Simulation summary

derived from r2SCAN and from the RPA on the volume (on r2SCAN's orbitals) predicts that cubic Cs₂AgI (Fm-3m) has a contraction due to the RPA correction of 4.4 %.